DFT results

| Formula | Space group | Case | Functional | Remark | Volume [Å^3/atom] |
|---|---|---|---|---|---|
| Mg2InAl3O8 | Cm | -0.8% biaxial strain in the (100) plane | DFT (PBEsol) | - | 10 |
| In2GeSiO7 | Cm | -2.4% biaxial strain in the (010) plane | SevenNet-l3i5 (machine-learned potential) | - | 13 |
| lanthanum yttrium tantalum oxide LaYTa2O8 | P2 | -1% biaxial strain in the (010) plane | MACE-MPA-0 (machine-learned potential) | - | 13 |
| Ga4Al2P3Bi3 | P-4m2 | - | SevenNet-0 (machine-learned potential) | doubtful: it relaxed to a cell whose proportions differ from the given one's by over 8% | 26 |